Calculated properties

[r²SCAN] diffusion of the interstitial H along the Σ9 (221)[1-10] symmetric tilt grain boundary in CsCl-type RuAl (remark: not checked against measurements): segregation energy of the defect from the RuAl lattice interior (negative = trapped at the boundary) = -0.44 eV